Computed values

BiCrF₆ (space group No. 148) was studied in LDA+U, where its net magnetization equals 0.38 μB/atom. Within SOGGA, BaRuF6 (space group R-3m) is found to have a net magnetization of 0.25 μB/atom. NiVO₄ (space group No. 74) (-2.4% biaxial strain in the (001) plane) was studied in r²SCAN, where its net magnetization equals 0.17 μB/atom. MnSn₂O₂Cl₂ (space group No. 12) (spins up-up-down) was studied in MS1, where its net magnetization equals 0.24 μB/atom. Mn₃Cr₅Fe₃Si₅ (space group No. 160) was studied in r²SCAN (remark: doubtful), where its net magnetization equals 1.05 μB/atom. Within r²SCAN, Na₂Mn₃Cl₈ (space group No. 166) (spins up-up-down) is found to have a net magnetization of 0.38 μB/atom. Within v2-sregTM, UIr₂Ge₂ (space group No. 139) (+1% biaxial strain in the (001) plane) (remark: not the ground state) is found to have a net magnetization of 0.51 μB/atom. Co₉InSn₂ (space group No. 164) was studied in DFT-LDA, where its net magnetization equals 0.91 μB/atom. Within GGA-PBEsol, YMn₂Co₂ (space group No. 139) (+0.5% biaxial strain in the (110) plane) (remark: doubtful) is found to have a net magnetization of 0.00 μB/atom. Within GGA-PBEsol, TiTaO₄ (space group No. 88) (at 20 GPa) is found to have a net magnetization of 0.16 μB/atom. MnIn₂SnO₆ (space group No. 146) was studied in TPSS, where its net magnetization equals 0.50 μB/atom. Rh₃Ni (space group No. 194) (at 8 GPa) was studied in DFT-LDA, where its net magnetization equals 0.43 μB/atom. Within PBEsol+SOC, MnFe3PdPt5 (space group Pmm2) (remark: not the ground state) is found to have a net magnetization of 1.42 μB/atom. V₂Sn₃S₆Se₄ (space group No. 156) (+1% uniaxial strain along [11-20]) was studied in rev-vdW-DF2, where its net magnetization equals 0.14 μB/atom. Within GGA-PBEsol, Sm₂Au₂In (space group No. 65) is found to have a net magnetization of 2.35 μB/atom. VTiSe3Te (space group Cm) was studied in r²SCAN+D3(BJ), where its net magnetization equals 0.22 μB/atom.